Calculated properties

crystal; space group; method; pressure derivative of the band gap [meV/GPa]; calculated band-gap deformation potential dE_g/d ln V [eV]; calculated V(∂E_g^dir/∂V) [eV]; B [GPa]
monoclinic CaH2P4O12; P2_1/c; r²SCAN; 87.4; -2.88; -3.03; 33.0
triclinic C14H14N2O; P-1; r2SCAN+rVV10; -162; 1.90; 1.63; 11.7